crystal	method	remark	adatom energy at the step bottom relative to the terrace [eV]
a single Co adatom at a close-packed step of fcc Co(100)	RPBE	-	-0.285
isolated Sb adatom at a close-packed step edge of Ta(110)	r²SCAN+rVV10	the program warned about an electronic state; the slab's magnetism may be an artefact	-0.834
a single Ru adatom at an A step (with a square microfacet) of Mg(0001)	PBEsol	the adatom is metastable, as it's lower once it enters or rearranges the surface	-1.486
single Fe atom adsorbed at an A-type, square-microfaceted step of Rh(111)	r²SCAN+rVV10	the slab's magnetism may be an artefact	-0.988